Calculations on NiInPaS3 (space group Cmcm) with DFT-r2SCAN yield an effective mass of electrons of 7.40 m_0.

Calculations on BaIn3Sn (space group Imm2) with DFT-r2SCAN yield an average Bader volume of Ba of 30.8 Å3, an average Bader volume of In of 30.1 Å3 and an average Bader volume of Sn of 34.6 Å3.